{"formula": "KC2N2I", "sg": "No. 12", "case": "neutral K vacancy (VK), periodic cell with 24 atoms", "xc": "TASK", "net spin moment of the cell [μB]": 1, "largest spin moment on one atom [μB]": 0.177}
{"formula": "ordered Sc0.5Ga0.25Al0.25N", "sg": "No. 6", "case": "Cd-on-Ga substitution (CdGa), on 1 of 4 sublattice sites", "xc": "SCAN+rVV10", "net spin moment of the cell [μB]": 1, "largest spin moment on one atom [μB]": 0.431}
{"formula": "titanium cobalt silicide (TiCo6Si5)", "sg": "No. 10", "case": "neutral Si vacancy (VSi) (12-fold site), periodic cell with 48 atoms", "xc": "PBEsol", "remark": "doubtful", "net spin moment of the cell [μB]": 4.725}
{"formula": "OsClBr3", "sg": "Cc", "case": "Nb substituting for Os, 1 in 6", "xc": "TASK", "net spin moment of the cell [μB]": 9, "largest spin moment on one atom [μB]": 1.488}
{"formula": "alpha-NiMoO4", "sg": "No. 12", "case": "Re-on-Mo substitution (ReMo) (site 2 of 2), on 1 of 4 sublattice sites", "xc": "PBEsol", "net spin moment of the cell [μB]": 7, "largest spin moment on one atom [μB]": 1.477}
{"formula": "BaCoSe2O8", "sg": "No. 148", "case": "N-on-O substitution (NO) (4-fold site), on 1 of 24 sublattice sites", "xc": "PBEsol", "net spin moment of the cell [μB]": 10, "largest spin moment on one atom [μB]": 2.654}
{"formula": "double perovskite Sr2AlNbO6", "case": "Sn-on-Nb substitution (SnNb), on 1 of 4 sublattice sites", "xc": "r²SCAN", "remark": "doubtful", "net spin moment of the cell [μB]": 0.330, "largest spin moment on one atom [μB]": 0.030}
{"formula": "calcium ruthenium oxide (CaRu2O6)", "sg": "No. 162", "case": "neutral Ca-on-Ru antisite defect (CaRu), periodic cell with 27 atoms", "xc": "BLYP", "remark": "doubtful: a missing or small moment may come from starting with too little spin, or none", "net spin moment of the cell [μB]": 0.002, "largest spin moment on one atom [μB]": 0.000}
{"formula": "manganese iron silicide (MnFeSi)", "sg": "No. 156", "case": "neutral Si-on-Mn antisite defect (SiMn) (14-fold site), periodic cell with 36 atoms", "xc": "r²SCAN", "remark": "not the ground state; doubtful: the moment doesn't fit the electron count, so bands are partly filled on this k-mesh", "net spin moment of the cell [μB]": 9.27, "largest spin moment on one atom [μB]": 2.755}
{"formula": "cristobalite-type GeO2", "sg": "No. 92", "case": "Co-on-Ge substitution (CoGe), on 1 of 8 sublattice sites", "xc": "optB88-vdW+U", "net spin moment of the cell [μB]": 5, "largest spin moment on one atom [μB]": 3.241}
{"formula": "strontium oxide (SrO2)", "sg": "No. 63", "case": "Ce-on-Sr substitution (CeSr), on 1 of 12 sublattice sites", "xc": "PBEsol+SOC", "remark": "doubtful", "net spin moment of the cell [μB]": 0.004, "largest spin moment on one atom [μB]": 0.001}
{"formula": "PbB2ZrO6", "sg": "No. 148", "case": "Ga-on-Pb substitution (GaPb), on 1 of 7 sublattice sites", "xc": "TM", "net spin moment of the cell [μB]": 1, "largest spin moment on one atom [μB]": 0.416}
{"formula": "sodium yttrium oxide (NaYO2)", "sg": "No. 15", "case": "neutral Y vacancy (VY) (site 1 of 2), periodic cell with 32 atoms", "xc": "PBEsol", "net spin moment of the cell [μB]": 3, "largest spin moment on one atom [μB]": 0.413}
{"formula": "Sr2HFCl2", "sg": "No. 115", "case": "neutral Sr vacancy (VSr), periodic cell with 24 atoms", "xc": "PBEsol", "net spin moment of the cell [μB]": 2, "largest spin moment on one atom [μB]": 0.737}
{"formula": "PbReF6", "sg": "R-3", "case": "neutral Re interstitial, 32-atom cell", "xc": "r2SCAN+rVV10", "remark": "doubtful", "net spin moment of the cell [μB]": 9, "largest spin moment on one atom [μB]": 1.751}
{"formula": "HfSn2SiO8", "sg": "No. 119", "case": "Ga-on-Si substitution (GaSi), on 1 of 4 sublattice sites", "xc": "r²SCAN", "net spin moment of the cell [μB]": 1, "largest spin moment on one atom [μB]": 0.085}